compound; symmetry; theory; E_form [eV per atom]
SiVW; I4mm, #107; DFT (PBEsol); -0.27